RPBE run on Sn₃Si (space group #156) finished: volume = 33.0 Å^3/atom